Compound  Case  Method  Remark  Log10 of the equilibrium fractional coverage by the intact molecule, ignoring reactions (250 °C)
amorphous HfO2 with 6.7 F per nm²  HfCl4 adsorbed on a full inhibitor layer of aniline (bound by aniline → aniline*; 3.3 per nm²), 1.19 nm² cell, gas at 10 Pa  transition-state theory on r2SCAN+rVV10  not checked against measurements; one patch of a glass that a learned potential made; the slab has a lower form; with estimated vibrations  -8.2